Computed values

1. InGa2PAs2 (Imm2): GGA-PBE formation energy -0.32 eV atom⁻¹